cubic gallium monophosphide, interstitial Cr atom, chemical potentials referenced to the elemental phases by r²SCAN with HSE06 band edges (remark: a lower state may be missing; not checked against measurements) => E_form (EF at midgap) 2.09 eV, lowest-formation-energy charge state at midgap 1 e
zinc-blende GeSi, Ag atom occupying a Si lattice site, chemical potentials referenced to the elemental phases by r²SCAN with HSE06 band edges (remark: not checked against measurements) => E_form (EF at midgap) 2.32 eV, lowest-formation-energy charge state at midgap 0.00 e
ZnInGaO4 [R3m], Ba on Ga's site, with the pure elements as reservoirs by r²SCAN with HSE06 band edges (remark: not converged with the cell's size; not checked against measurements) => E_form (EF at midgap) 2.83 eV, lowest-formation-energy charge state at midgap -1 e
zinc-blende gallium(III) antimonide, interstitial W atom, chemical potentials referenced to the elemental phases by HSE06 hybrid DFT (remark: an unsure finite-size correction; a lower state may be missing; a hybrid suits this metal reservoir poorly; not checked against measurements) => E_form (EF at midgap) 4.86 eV, lowest-formation-energy charge state at midgap 1 e, E_form at the VBM (q = +2) 4.32 eV, E_form at the VBM (q = +1) 4.42 eV, E_form at the VBM (q = 0) 4.96 eV
hexagonal boron nitride, As atom occupying a B lattice site, chemical potentials referenced to the elemental phases by HSE06 hybrid DFT (remark: not checked against measurements) => E_form (EF at midgap) 5.29 eV, lowest-formation-energy charge state at midgap 0.00 e, E_form at the VBM (q = +2) 3.82 eV, E_form at the VBM (q = +1) 4.44 eV, E_form at the VBM (q = 0) 5.29 eV, E_form at the VBM (q = -2) 15.67 eV
polar orthorhombic zirconium(IV) oxide, interstitial Zn atom, chemical potentials referenced to the elemental phases by r²SCAN with HSE06 band edges (remark: a lower state may be missing; not checked against measurements) => E_form (EF at midgap) 2.53 eV, lowest-formation-energy charge state at midgap 2 e
cubic scandium sesquioxide [Ia-3], S atom occupying an O lattice site, chemical potentials referenced to the elemental phases by rev-vdW-DF2 with HSE06 band edges (remark: not checked against measurements) => E_form (EF at midgap) 4.66 eV, lowest-formation-energy charge state at midgap 0.00 e
cubic aluminium arsenide, F atom occupying an As lattice site, chemical potentials referenced to the elemental phases by r²SCAN with HSE06 band edges (remark: not checked against measurements) => E_form (EF at midgap) -1.05 eV, lowest-formation-energy charge state at midgap 0.00 e
beta-trisilicon tetranitride, Cd atom occupying a Si lattice site, chemical potentials referenced to the elemental phases by rev-vdW-DF2 with HSE06 band edges (remark: not converged with the cell's size; not checked against measurements) => E_form (EF at midgap) 5.57 eV, lowest-formation-energy charge state at midgap -2 e
hafnium zirconate [Cmmm], interstitial C atom, chemical potentials referenced to the elemental phases by rev-vdW-DF2 with HSE06 band edges (remark: a lower state may be missing; not checked against measurements) => E_form (EF at midgap) 3.77 eV, lowest-formation-energy charge state at midgap 4 e
2H-WSe2 [P63/mmc], In on W's site, with the pure elements as reservoirs by r²SCAN+rVV10 with HSE06 band edges (remark: not checked against measurements) => E_form (EF at midgap) 3.72 eV, lowest-formation-energy charge state at midgap -1 e
GaAl7N8 [Cm], C on N's site, an ordered alloy, on the 2a site with 3 Al + 1 Ga neighbours at a mean 1.91 Å, in the growth that favours it most, with chemical potentials relative to the elements of 0 eV for C and -1.3 eV for N by r²SCAN with HSE06 band edges (remark: not checked against measurements) => E_form (EF at midgap) 2.68 eV
alpha-TeO2 [P41212], Cl on O's site, with the pure elements as reservoirs by r²SCAN with HSE06 band edges (remark: not checked against measurements) => E_form (EF at midgap) 1.75 eV, lowest-formation-energy charge state at midgap 1 e
4H-carborundum [P6_3mc], Zn atom occupying a C lattice site, 2b site, 4 Si neighbours, mean distance 1.88 Å, μi = μi(elemental phase) by r²SCAN with HSE06 band edges (remark: not checked against measurements) => E_form (EF at midgap) 7.19 eV, lowest-formation-energy charge state at midgap 1 e
GeSi3 [P-4m2], H atom occupying a Ge lattice site, ordered structure, atoms exchanged with the bulk elements by HSE06 hybrid DFT (remark: not checked against measurements) => E_form (EF at midgap) 3.38 eV, lowest-formation-energy charge state at midgap 0.00 e, E_form at the VBM (q = 0) 3.38 eV, E_form at the VBM (q = -1) 4.01 eV
alpha-quartz GeO2 [P3121], Cr on Ge's site, with the pure elements as reservoirs by r²SCAN with HSE06 band edges (remark: not checked against measurements) => E_form (EF at midgap) -0.29 eV, lowest-formation-energy charge state at midgap 0.00 e
B3 aluminium antimonide, Ga atom occupying an Al lattice site, chemical potentials referenced to the elemental phases by rev-vdW-DF2 with HSE06 band edges (remark: not checked against measurements) => E_form (EF at midgap) 0.11 eV, lowest-formation-energy charge state at midgap 0.00 e
diamond-cubic germanium [Fd-3m], substitutional Na, chemical potentials referenced to the elemental phases by rev-vdW-DF2 with HSE06 band edges (remark: an unsure finite-size correction; not checked against measurements) => E_form (EF at midgap) 1.92 eV, lowest-formation-energy charge state at midgap -1 e
YAl3N4 [Cm], Co atom occupying an Al lattice site, ordered compound, not a random alloy, Wyckoff site 2a, 4 × N at d_avg = 1.96 Å, Δμi = 0 for every element i (relative to the pure element) by HSE06 hybrid DFT (remark: a hybrid suits this metal reservoir poorly; not checked against measurements) => E_form (EF at midgap) 2.83 eV, lowest-formation-energy charge state at midgap -1 e, E_form at the VBM (q = +2) 2.84 eV, E_form at the VBM (q = +1) 3.09 eV, E_form at the VBM (q = 0) 3.38 eV, E_form at the VBM (q = -1) 4.70 eV
alpha-gallium sesquioxide [R-3c], interstitial Ta atom, chemical potentials referenced to the elemental phases by HSE06 hybrid DFT (remark: a lower state may be missing; an unsure finite-size correction; a hybrid suits this metal reservoir poorly; not checked against measurements) => E_form (EF at midgap) -1.67 eV, lowest-formation-energy charge state at midgap 5 e, E_form at the VBM (q = +5) -13.27 eV
monoclinic diarsenic tritelluride, Zn atom occupying an As lattice site, 4i Wyckoff site, 6 Te neighbours, mean distance 2.88 Å, chemical potentials set to the elemental phases by HSE06 hybrid DFT (remark: not checked against measurements) => E_form (EF at midgap) -0.59 eV, lowest-formation-energy charge state at midgap -1 e, E_form at the VBM (q = +1) -0.35 eV, E_form at the VBM (q = -1) -0.21 eV
2H-WS2 [P63/mmc], interstitial Fe, with the pure elements as reservoirs by rev-vdW-DF2 with HSE06 band edges (remark: a lower state may be missing; not checked against measurements) => E_form (EF at midgap) 2.10 eV, lowest-formation-energy charge state at midgap 0.00 e
diamond cubic elemental silicon, substitutional Re, chemical potentials referenced to the elemental phases by rev-vdW-DF2 with HSE06 band edges (remark: not checked against measurements) => E_form (EF at midgap) 2.82 eV, lowest-formation-energy charge state at midgap -1 e
bixbyite In2O3 [Ia-3], Y on In's site, on the 24d site with 6 O neighbours at a mean 2.19 Å, with the pure elements as reservoirs by HSE06 hybrid DFT (remark: a hybrid suits this metal reservoir poorly; not checked against measurements) => E_form (EF at midgap) -5.00 eV, lowest-formation-energy charge state at midgap 0.00 e, E_form at the VBM (q = 0) -5.00 eV